DFT results

Q: What does HSE06 ΔSCF give for an N atom (bonded to 3 Si at 1.70 to 1.78 Å; 2.5 Å from the defect's centre; 6.6 Å into the amorphous Si3N4 from the interface) at an N dangling bond (backed by two Si) (charge 0; spin moment 1 μB; 5.1 Å into the amorphous Si3N4 from the interface) in a stack of SiO$_{2}$/Si$_{3}$N$_{4}$ interface model 2 (remark: atoms' shifts narrowly missed their lab check; one small model of the interface; the mean of any spin-split line)?
A: The core-level N 1s binding-energy shift (relative to the mean line inside the amorphous Si3N4 without the defect) is 0.04 eV.

Task: estimate the PBEsol ΔSCF on r²SCAN+rVV10 geometries result for an N atom (in C9H17HfN2; bonded to 2 C and Hf; accepting an H bond from O; one of 2 alike) of the adsorbed product of the step O-H* + HfCp(NMe2)3 → O-Hf(C5H5)(NMe2)2* + HNMe2 on α-cristobalite SiO2(101) with 4.9 single silanols per nm² (coverage 0.61 per nm²) (remark: not checked against measurements; the product may have lower forms).
Answer: core-level N 1s binding-energy shift (relative to N bonded to 2 C and Hf in gaseous HfCp(NMe2)3) 0.51 eV

Q: What does r²SCAN ΔSCF on r²SCAN+rVV10 geometries give for an N atom (in C7H12HfNO; bonded to 2 C and Hf, and to Zr of the surface) of the adsorbed product of the step O-Hf(C5H5)(NMe2)2* + H2O → O-Hf(C5H5)(NMe2)(OH)* + HNMe2 (earlier: HfCp(NMe2)3 binds at O-H and loses NMe2 as HNMe2) on ($\bar{1}$11)-oriented monoclinic ZrO$_{2}$ after surface hydroxylation (4.5 × 10¹⁴ OH/cm² in bridging sites) (surface coverage 0.75 nm⁻²) (remark: not checked against measurements; the product may have lower forms)?
A: The core-level N 1s binding-energy shift (relative to N bonded to 2 C and Hf in gaseous HfCp(NMe2)3) is -0.09 eV, the initial-state part of the N 1s shift (relative to N bonded to 2 C and Hf in gaseous HfCp(NMe2)3) is 0.98 eV and the final-state (screening) part of the N 1s shift (relative to N bonded to 2 C and Hf in gaseous HfCp(NMe2)3) is -1.07 eV.

Task: estimate the PBEsol ΔSCF on r²SCAN+rVV10 geometries result for an N atom (bonded to 3 H, and to Hf of the surface; donating an H bond to O) of intact adsorbed NH3 on monoclinic HfO$_{2}$($\bar{1}$11) hydroxylated to 2.3 bridged and 2.3 terminal OH groups/nm² (surface coverage 0.76 nm⁻²) (remark: not checked against measurements).
Answer: core-level N 1s binding-energy shift (relative to N bonded to 3 H in gaseous NH3) -0.53 eV

Task: estimate the r²SCAN ΔSCF on r²SCAN+rVV10 geometries result for an N atom (in C4H12NSi; bonded to H, C and Si; accepting an H bond from N) of the adsorbed product of the step N-H* + SiH2(NHtBu)2 → N-SiH2(NHtBu)* + tBuNH2 on (0001) surface of β-Si$_{3}$N$_{4}$ with NH$_{2}$ and NH coverages of 6.0 and 6.0 nm⁻² (surface coverage 0.67 nm⁻²) (remark: not checked against measurements; the product may have lower forms).
Answer: core-level N 1s binding-energy shift (relative to N bonded to H, C and Si in gaseous SiH2(NHtBu)2) -1.12 eV, initial-state part of the N 1s shift (relative to N bonded to H, C and Si in gaseous SiH2(NHtBu)2) -0.19 eV and final-state (screening) part of the N 1s shift (relative to N bonded to H, C and Si in gaseous SiH2(NHtBu)2) -0.93 eV

Task: estimate the PBEsol ΔSCF on r²SCAN geometries result for substitutional Zn on the Ga site in wurtzite GaN in P6$_{3}$mc (charge -1, atom: N with 3 Ga at 1.91 to 1.92 Å and 1 Zn at 2.02 Å, 2.0 Å from the defect) (remark: such values missed their lab check).
Answer: core-level N 1s binding-energy shift (relative to the perfect crystal) -0.83 eV

Q: What does RPBE ΔSCF on r²SCAN+rVV10 geometries give for an N atom (bonded to 2 C and Si) of intact adsorbed SiH(NMe2)3 on bare TiN(100) (coverage 0.86 per nm²) (remark: not checked against measurements; the hole is probably overscreened in this small cell)?
A: The core-level N 1s binding-energy shift (relative to N bonded to 2 C and Si in gaseous SiH(NMe2)3, after adding the adsorbate-free surface's work function) is -1.67 eV.

Q: What does PBEsol ΔSCF on r²SCAN+rVV10 geometries give for an N atom (bonded to H, C and N) of intact adsorbed 1,2,4-triazole on bare Cu(111) surface (surface coverage 1.14 nm⁻²) (remark: not checked against measurements)?
A: The core-level N 1s binding-energy shift (relative to N bonded to H, C and N in gaseous triazole, after adding the adsorbate-free surface's work function) is -1.44 eV.

Task: estimate the PBEsol ΔSCF on r²SCAN+rVV10 geometries result for an N atom (bonded to 2 C and Zr; one of 2 alike) of intact adsorbed Zr(NMe2)4 on 0.25 ML O(hcp)/Ru(0001)-(2×2) (surface coverage 0.99 nm⁻²) (remark: not checked against measurements; the hole is probably overscreened in this small cell).
Answer: core-level N 1s binding-energy shift (relative to N bonded to 2 C and Zr in gaseous Zr(NMe2)4, after adding the adsorbate-free surface's work function) 0.13 eV

Q: What does HSE06 ΔSCF on r²SCAN geometries give for substitutional Ge on the Al site in wurtzite AlN in P6$_{3}$mc (charge -1, atom: N with 3 Al at 1.86 to 1.88 Å and 1 Ge at 2.02 Å, 2.0 Å from the defect) (remark: such values missed their lab check)?
A: The core-level N 1s binding-energy shift (relative to the perfect crystal) is -0.72 eV.

Task: estimate the HSE06 ΔSCF result for an N atom (bonded to 2 Si at 1.69 to 1.79 Å and 2 Al at 1.88 to 1.94 Å; 0.4 Å into the amorphous Si3N4 from the interface) in a stack of a-Al$_{2}$O$_{3}$ on a-Si$_{3}$N$_{4}$ (remark: atoms' shifts narrowly missed their lab check; one small model of the interface).
Answer: core-level N 1s binding-energy shift (relative to the mean line inside the amorphous Si3N4) 0.74 eV

Q: What does PBEsol ΔSCF on HSE06 geometries give for an N atom (bonded to 1 H at 1.00 Å and 3 Ga at 1.95 Å; bonded to the added H; 6.4 Å into the GaN from the interface at the N face (000-1) of GaN) at interstitial H (charge +1; 5.4 Å into the GaN from the interface at the N face (000-1) of GaN) in a stack of pseudomorphic Al0.25Ga0.75N on GaN(0001) (remark: atoms' shifts narrowly missed their lab check; one small model of the interface; the alloy is an ordered stand-in)?
A: The core-level N 1s binding-energy shift (relative to the mean line inside the GaN without the defect) is 1.08 eV, the initial-state part of the N 1s shift (relative to the mean line inside the GaN without the defect) is 0.71 eV and the final-state (screening) part of the N 1s shift (relative to the mean line inside the GaN without the defect) is 0.37 eV.

Q: What does r²SCAN ΔSCF on HSE06 geometries give for an N atom (bonded to 3 Si at 1.75 to 1.79 Å; 4.4 Å into the amorphous Si3N4 from the interface) in a stack of Si$_{3}$N$_{4}$/Si(001) interface (remark: atoms' shifts narrowly missed their lab check; one small model of the interface)?
A: The core-level N 1s binding-energy shift (relative to the mean line inside the amorphous Si3N4) is 0.09 eV.

Task: estimate the RPBE ΔSCF on r²SCAN+rVV10 geometries result for an N atom (in C6H18N3Si; bonded to 2 C and Si, and to Al of the surface; one of 2 alike) of reacted SiH(NMe2)3 (split into C6H18N3Si (on Al and Ni) and H (on Ni)) on bare NiAl (110) substrate (surface coverage 1.08 nm⁻²) (remark: not checked against measurements; other products may be lower; the hole is probably overscreened in this small cell).
Answer: core-level N 1s binding-energy shift (relative to N bonded to 2 C and Si in gaseous SiH(NMe2)3, after adding the adsorbate-free surface's work function) 0.23 eV

Q: What does HSE06 ΔSCF on r²SCAN+rVV10 geometries give for an N atom (in C11H24N3Zr; bonded to H, 2 C and Zr; donating an H bond to O) of reacted ZrCp(NMe2)3 (turned into C11H24N3Zr (with H from the slab, on Ga and O)) on amorphous InGaZnO$_{4}$ with 6.9 OH groups/nm² (surface coverage 0.86 nm⁻²) (remark: not checked against measurements; one small patch, and a learned potential made the glass; the surface is metastable, as it has a lower form; other products may be lower)?
A: The core-level N 1s binding-energy shift (relative to N bonded to 2 C and Zr in gaseous ZrCp(NMe2)3) is 2.12 eV.

Task: estimate the r²SCAN ΔSCF on HSE06 geometries result for an N atom (bonded to 3 Si at 1.71 to 1.83 Å; 3.4 Å from the defect's centre; 0.4 Å into the amorphous SiO2 from the interface) at a Si dangling bond (backed by three Si) (charge -1; 1.0 Å into the Si from the interface) in a stack of N-incorporated SiO$_{2}$ on Si(001) (remark: atoms' shifts narrowly missed their lab check; one small model of the interface).
Answer: core-level N 1s binding-energy shift (relative to the same atom without the defect) -0.55 eV

Q: What does PBEsol ΔSCF on r²SCAN+rVV10 geometries give for an N atom (in C8H24N4Ta; bonded to 2 C and Ta, and to Al of the surface; one of 2 alike) of reacted Ta(NMe2)5 (split into C8H24N4Ta (on Al and O) and C2H6N (on Al)) on clean α-Al$_{2}$O$_{3}$(0001) (surface coverage 0.73 nm⁻²) (remark: not checked against measurements; other products may be lower)?
A: The core-level N 1s binding-energy shift (relative to N bonded to 2 C and Ta in gaseous Ta(NMe2)5, the mean over its unlike such atoms) is 1.44 eV.

Task: estimate the PBEsol ΔSCF on r²SCAN+rVV10 geometries result for an N atom (bonded to 2 H and C, and to W of the surface) of intact adsorbed aniline on bare W(110) surface (surface coverage 0.88 nm⁻²) (remark: not checked against measurements).
Answer: core-level N 1s binding-energy shift (relative to N bonded to 2 H and C in gaseous aniline, after adding the adsorbate-free surface's work function) 0.16 eV

Q: What does r²SCAN ΔSCF on r²SCAN+rVV10 geometries give for an N atom (in C8H25N4Zr; bonded to 2 C and Zr; one of 3 alike) of reacted Zr(NMe2)4 (turned into C8H25N4Zr (with H from the slab, on O)) on Si(100)-2×1 surface saturated with H–Si–Si–OH dimers, all oriented the same way within a row (surface coverage 0.85 nm⁻²) (remark: not checked against measurements; other products may be lower)?
A: The core-level N 1s binding-energy shift (relative to N bonded to 2 C and Zr in gaseous Zr(NMe2)4) is -0.48 eV, the initial-state part of the N 1s shift (relative to N bonded to 2 C and Zr in gaseous Zr(NMe2)4) is 0.48 eV and the final-state (screening) part of the N 1s shift (relative to N bonded to 2 C and Zr in gaseous Zr(NMe2)4) is -0.96 eV.

Task: estimate the LAK ΔSCF on r²SCAN geometries result for an N atom (bonded to 5 Ti at 2.12 to 2.18 Å and 1 La at 2.98 Å; bonded to the added La; in the electrode's outer plane) at La on Hf's site (2.9 Å into the amorphous HfO2 from the electrode's outer plane) in a stack of amorphous HfO$_{2}$ film with TiN(001) top and bottom electrodes and 5.2 × 10¹⁴ cm⁻² of extra oxygen (remark: atoms' shifts narrowly missed their lab check; one small model of the interface; the stack has a lower, rebuilt form; includes a wider rearrangement of the stack; atoms move off their sites).
Answer: core-level N 1s binding-energy shift (relative to the same atom without the defect) -0.06 eV

Q: What does PBEsol ΔSCF on r²SCAN+rVV10 geometries give for an N atom (bonded to H and 2 C, and to Mo of the surface) of intact adsorbed pyrrole on bare Mo(110) surface (surface coverage 0.89 nm⁻²) (remark: not checked against measurements)?
A: The core-level N 1s binding-energy shift (relative to N bonded to H and 2 C in gaseous pyrrole, after adding the adsorbate-free surface's work function) is -1.58 eV.

Q: What does HSE06 ΔSCF on r²SCAN+rVV10 geometries give for an N atom (in C2H6N; bonded to 2 C, and to Zn of the surface) of the adsorbed product of the step Hf(NMe2)4 → Hf(NMe2)3* + NMe2* on pristine wurtzite ZnO(10$\bar{1}$0) (surface coverage 0.75 nm⁻²) (remark: not checked against measurements; the product may have lower forms)?
A: The core-level N 1s binding-energy shift (relative to N bonded to 2 C and Hf in gaseous Hf(NMe2)4) is -0.77 eV.

Task: estimate the r²SCAN ΔSCF on r²SCAN+rVV10 geometries result for an N atom (in N2; bonded to N, and to Ir of the surface) of reacted N2O (split into N2 (on Ir) and O (on Ir)) on p(2×2)-O/Ir(111) (0.25 ML, fcc hollow) (surface coverage 0.98 nm⁻²) (remark: not checked against measurements; other products may be lower).
Answer: core-level N 1s binding-energy shift (relative to N bonded to N in gaseous N2O, after adding the adsorbate-free surface's work function) -2.21 eV, initial-state part of the N 1s shift (relative to N bonded to N in gaseous N2O, after adding the adsorbate-free surface's work function) 1.96 eV and final-state (screening) part of the N 1s shift (relative to N bonded to N in gaseous N2O, after adding the adsorbate-free surface's work function) -4.17 eV

Q: What does PBEsol ΔSCF on r²SCAN+rVV10 geometries give for an N atom (bonded to 2 C and Zr, and to Ru of the surface; one of 2 alike) of intact adsorbed ZrCp(NMe2)3 on bare RuAl(110) (coverage 1.00 per nm²) (remark: not checked against measurements)?
A: The core-level N 1s binding-energy shift (relative to N bonded to 2 C and Zr in gaseous ZrCp(NMe2)3, after adding the adsorbate-free surface's work function) is 0.58 eV.